Simulation summary

monoclinic AlNbO4 (space group C2/m) (+0.5% uniaxial strain along [001]) was studied in PBE (remark: doubtful), where its mh* (harmonic average over directions) equals 2.931 mₑ.